{"compound": "rhombohedral NiYCl", "space_group": "R-3m", "method": "HSE06 hybrid DFT", "calculated energy band gap [eV]": 0.00}
{"compound": "orthorhombic AlPtCa", "space_group": "Pnma", "method": "r2SCAN meta-GGA", "calculated energy band gap [eV]": 0.00}